Calculated properties

Zn_Hf near the a-HfO2/a-In3GaZn2O8 interface, interface 2, depth 1.7 Å into a-HfO2, 6 oxygen neighbors; TASK (remark: one site in one model; a metastable level in HSE06; not converged with the cell's size; the same calculation in HSE06 missed its lab check); (-1/-2) charge transition level above the VBM of amorphous In3GaZn2O8 0.39 eV